- NiGaCrO4 [P4122, No. 91]: r²SCAN+U electric field gradient Vzz at Ni -0.35 ×10²¹ V/m², EFG asymmetry parameter η at the Ni site 0.16, magnitude of e²qQ/h at the Ni site 1.39 MHz, highest zero-field quadrupole resonance frequency of the Ni nuclei 0.696 MHz, electric field gradient Vzz at Ga -2.01 ×10²¹ V/m², EFG asymmetry parameter η at the Ga site 0.92
- Bi2ScInO6 [R3, No. 146]: DFT-r2SCAN bandgap pressure coefficient αP -20.7 meV/GPa, theoretical ∂Eg/∂(ln V) 1.70 eV, theoretical volume deformation potential of the minimum direct band gap 1.58 eV, bulk modulus 82.2 GPa
- CoAgZn2 [P4/mmm, No. 123]: DFT-r2SCAN Re εr at 633 nm wavelength -10, imaginary part of the dielectric constant at a wavelength of 633 nm 24
- V6NiIr [Pm-3, No. 200]: DFT-r2SCAN (remark: metallic, and in good metals electrons carry most of the heat) electronic contribution to the thermal conductivity at 300 K (Wiedemann–Franz law) 11 W/m·K, B/G ratio 2.08, P-wave velocity VP 6.58 km s⁻¹, transverse wave speed cT 3.56 km s⁻¹, mean sound velocity vm 3.97 km s⁻¹, θ_Debye 503 K, minimum phonon thermal conductivity 1.4 W/m·K
- Ni4Be3Si [R-3m]: DFT-r2SCAN electric field gradient Vzz at Si -0.36 ×10²¹ V/m², EFG asymmetry parameter η at the Si site 0.00
- Ac2N2Se [C2/c, No. 15]: DFT-r2SCAN effective mass of holes in the b direction 0.33 m₀, effective hole mass 21° away from the [10−1] direction 1.7 m₀, effective hole mass 19° away from the [101] direction 7.9 m₀
- CuAl [Pmma]: DFT-r2SCAN bare intraband plasma frequency ħω_p 5.73 eV, minimum unscreened ħω_p over polarizations 5.49 eV, negative of the ratio of the real to the imaginary part of the permittivity at 633 nm 0.12, αs (opaque sample) 30 %, luminous transmittance of a 10 nm thick film 9 %, width of the hyperbolic frequency range 0.00 eV
- NbMnRuZn [F-43m, No. 216]: DFT-r2SCAN average Bader charge of Nb 0.90 e, average Bader charge of Mn 0.26 e, average Bader charge of Ru -1.10 e, average Bader charge of Zn -0.06 e